DFT results

We ran r2SCAN+rVV10 on the ligand transfer F* + Sn(acac)2 → acac* + SnF(acac), which hands acac to a top Sc atom (originally bonded to 5 F) on ScF₃(100), fivefold site (cell area 1.62 nm²) (remark: the product has a lower form) and found that its bond distance of the new O–Sc bond in the final state is 2.23 Å.